DFT results

formula	system	functional	remark	number of Al lattice sites left unoccupied	number of O lattice sites left unoccupied
alumina	Al knock-on, corundum, PKA CN = 6 (O), N = 190 atoms, T = 0 K, impulse ~3° off [000-1] and 61° off a PKA→ligand vector, impact parameter b = 0.2 Å for the Al atom 3.8 Å ahead, one MD run with E_PKA = 61.6 eV	r2SCAN molecular dynamics	there may be one vacancy fewer	3	0.00